First-principles data

- Ba3Fe2GeO9 (space group P-3m1): PBEsol spin polarization P close to the Fermi level -8.37 %, G_Hill 97.74 GPa, Young's modulus (Voigt–Reuss–Hill average) 244.4 GPa, elastic modulus C11 312.4 GPa, elastic modulus C12 97.39 GPa, elastic modulus C13 79.15 GPa
- Al5Ga3N8 (space group C222), uniaxial [100] strain of +1.5%, laterally clamped: r²SCAN E_strained − E_unstrained 3.367 meV atom⁻¹, uniaxial normal stress (compression negative) 8.486 GPa
- V2CoIrSi2 (space group P-4m2), -1% uniaxial strain along [110]: r²SCAN E_strained − E_unstrained 1.000 meV atom⁻¹, uniaxial normal stress (compression negative) -2.206 GPa
- CS2 (space group Cmce): G0W0+BSE exciton binding energy (lowest direct state) 2.966 eV, energy of the lowest optically active exciton 5.360 eV, real part of the complex refractive index at 589 nm with excitonic effects 1.730
- HgMnSeTe (space group P3m1): LDA (remark: doubtful: it includes the strain energy of another functional's geometry) formation energy from the elements 0.11 eV atom⁻¹
- CaCd4Sr5 (space group P4/mmm): r²SCAN average DOS within approximately ±0.2 eV of the Fermi level 0.776 states/eV per atom
- S4Sr3Zn (space group P4/mmm): HSE06 calculated energy gap 2.38 eV
- MgCd4Zn2Te7 (space group Imm2), +1% uniaxial strain along [100]: r²SCAN mean atomic volume 33.2 Å^3/atom
- CoMnMoZn (space group F-43m): PBEsol average DOS within approximately ±0.2 eV of the Fermi level 0.402 states/eV per atom, avg. Fermi velocity vF 2.019 10⁵ m/s
- IrKTe2 (space group P-3m1): HSE06 calculated energy gap 1.56 eV
- Cd2MgSe2Te (space group P3m1): WC (remark: doubtful: it includes the strain energy of another functional's geometry) formation energy from the elements -0.61 eV atom⁻¹
- AuPS2 (space group Pm): r²SCAN+rVV10 hole conductivity effective mass (directional harmonic mean) 0.814 mₑ